First-principles data

| Formula | Symmetry | Functional | ion-clamped dielectric constant | ε_0 − ε_∞ | Refraction index | Birefringence δ | sub-bandgap reflectance | Electronic polarizability volume [Å³ per formula unit] |
|---|---|---|---|---|---|---|---|---|
| Rb2NaMnO4 | P21/m | r2SCAN+U and HSE06 | 2.77 | 4.92 | 1.67 | 0.028 | 0.062 | 12.3 |